(101) surface of α-cristobalite SiO₂ with a single-silanol density of 4.9 nm⁻², etch step (*O)3SnF + HF(g) + H2O(g) → (*O)2SnF2···*OH + H2O(g) (HF adding across the Sn-O back bond, with H2O as the proton's relay; Sn in place of the reacting Si atom), 1.63 nm² cell by r2SCAN+rVV10 (remark: this method missed its lab check on barriers; no saddle was found; the barrier from the intact adsorbed state is unknown) -> activation barrier (from the start of the path) 0.00 eV, overall barrier (largest rise from any state to a later one, desorption included) 0.88 eV
clean dimer-reconstructed Si(001)-2×1, four dimers per supercell, reaction AsH3(g) → AsH2* + H* (dissociative adsorption) at the two atoms of one dimer (bare Si and bare Si), 1.18 nm² cell by r2SCAN+rVV10 (remark: this method missed its lab check on barriers) -> activation barrier (from the adsorbed state) 0.58 eV, transition-state energy (relative to the separated reactants) -0.42 eV, reverse barrier 2.11 eV
2×1-reconstructed Si(001), otherwise H-terminated, reaction SiH2Cl2(g) → SiH2Cl* + Cl* (dissociative adsorption; SiH2Cl goes to the Ge atom and Cl to the Si atom) at the two atoms of one dimer (bare Si and bare Ge), 2.36 nm² cell by rev-vdW-DF2//r2SCAN+rVV10 (remark: r2SCAN+rVV10 missed its lab check on barriers) -> activation barrier (from the adsorbed state) 0.18 eV, transition-state energy (relative to the separated reactants) -0.23 eV, reverse barrier 1.65 eV, overall barrier (largest rise from any state to a later one) 0.18 eV
β-Si₃N₄(0001), surface coverage 6.0 NH₂ nm⁻² and 6.0 NH nm⁻², reaction N-H* + WCl5 → N-WCl4* + HCl (first ligand exchange), 1.50 nm² cell by HSE06-D3(BJ)//r2SCAN+rVV10 (remark: r2SCAN+rVV10 missed its lab check on barriers; a lower path may exist) -> activation barrier (from an intermediate) 0.52 eV, transition-state energy (relative to the separated reactants) -1.34 eV, reverse barrier (from an intermediate) 0.37 eV
H-covered Ge(001)-2×1, strained by −3.0% in its plane, reaction H* + H* → H2(g) (recombinative desorption; both atoms leave one Ge atom) with both atoms from the first of two neighbouring top atoms that aren't dimerised (GeH-H and GeH-H), 2.41 nm² cell by ωB97M-V//r2SCAN+rVV10 (remark: r2SCAN+rVV10 missed its lab check on barriers) -> activation barrier 1.83 eV, reverse barrier (from the adsorbed products) 0.63 eV
bare ruthenium(0001), reaction phenol → C6H5O* + H* (by C-H scission), 1.01 nm² cell by optB88-vdW//r2SCAN+rVV10 (remark: r2SCAN+rVV10 missed its lab check on barriers) -> activation barrier (from the adsorbed state) 0.88 eV, transition-state energy (relative to the separated reactants) -1.35 eV
2×1-reconstructed Si(001), otherwise H-terminated, reaction SiH2Cl2(g) → SiH2Cl* + Cl* (dissociative adsorption; SiH2Cl goes to the Si atom and Cl to the Ga atom) at the two atoms of one dimer (bare Si and bare Ga), 2.36 nm² cell by r2SCAN+rVV10 (remark: this method missed its lab check on barriers) -> activation barrier (from the adsorbed state) 0.45 eV, transition-state energy (relative to the separated reactants) -0.01 eV, reverse barrier 1.07 eV, overall barrier (largest rise from any state to a later one) 0.45 eV
otherwise H-covered Si(001)-2×1, with one Sb atom in the nearest like top site that isn't bonded to the site, reaction Cl* + H* → HCl(g) (recombinative desorption) at the two atoms of one dimer (Si-Cl and Si-H), no H on Sb, 2.36 nm² cell by rev-vdW-DF2//r2SCAN+rVV10 (remark: r2SCAN+rVV10 missed its lab check on barriers; the saddle may be that of another motion) -> activation barrier 2.57 eV, reverse barrier (from the adsorbed products) 0.05 eV, overall barrier (largest rise from any state to a later one, desorption included) 2.82 eV